DFT results

[BEEF-vdW] Bi4S3Se3 (Pmc21), (110) surface, 7.8 Å film: VBM depth below vacuum = 5.59 eV
[MACE-MPA-0 (machine-learned potential)] rhombohedral Al4C3 (R-3m), Ir substituting for Al (4-fold site), 1 in 36: energy of substitution = 1.56 eV